Simulation summary

[DFT (PBEsol)] PtPd2Al [I4/mcm]: stiffness matrix element C33 = 282.1 GPa, stiffness matrix element C44 = 86.55 GPa, Poisson's ratio (Voigt–Reuss–Hill average) = 0.361, polycrystalline longitudinal sound velocity = 4.825 km/s, v_t (polycrystal) = 2.253 km/s, Debye temperature from elastic constants = 310.9 K
[MS0] Mg2YIn3 (100) surface [Cmmm], 4.5 Å film (remark: doubtful: it includes the strain energy of another functional's geometry): surface energy σ = 0.9 J/m2
[DFT (PBEsol)] Zr4GaGeC2 [P-6m2], neutral C vacancy defect, 32-atom cell, from the pure elements: E_f = 3.1 eV
[DFT-LDA] Y4CTe2 (001) surface [C2/m], 7.3 Å film (remark: doubtful: the average over energy may be far from the value at the Fermi level itself, and can even change the other way): mean density of states in a window of roughly ±0.2 eV centred on E_F = 0.680 states/eV per atom
[PET-OMat-S (machine-learned potential)] CoNi2Cu [I-4m2], neutral Cu-on-Ni antisite (site 1 of 2), 36-atom cell, from the pure elements: E_f = 0.2 eV
[HISS] Cu7Al3 (100) surface [C2/m], 19.2 Å film: mean density of states in a window of roughly ±0.2 eV centred on E_F = 0.222 states/eV per atom
[r2SCAN+rVV10] CaMg5La2 [C2/m], neutral La on the Ca site, 32-atom cell, from the pure elements (remark: doubtful: it includes the strain energy of another functional's geometry): E_f = -0.1 eV
[optPBE-vdW] Ir5In3 [Cmmm], neutral Ir vacancy (site 2 of 3), 32-atom cell, In-rich (remark: doubtful: it includes the strain energy of another functional's geometry): E_f = 0.3 eV